[DFT-r2SCAN] Cs4LuO8Sc3 (space group P6_3/mmc, no. 194): formation energy = -2.81 eV per atom
[r2SCAN+rVV10] As2BaMgO7 (space group P-1, no. 2): formation energy = -2.22 eV per atom
[r2SCAN+rVV10] Ba2P4Si (space group I-42d, no. 122): formation energy = -0.97 eV per atom
[DFT-PBEsol] ThCr2Si2-type Co2Si2Sr: formation energy = -0.58 eV per atom